Simulation summary

According to r²SCAN+U, ZnCo$_{2}$MnO$_{4}$ in Pm has a shear modulus of 33 GPa and a Young's modulus of 93 GPa.
According to DFT (r2SCAN), YFeAl in Pnma has a shear modulus of 42 GPa and a Young's modulus of 107 GPa.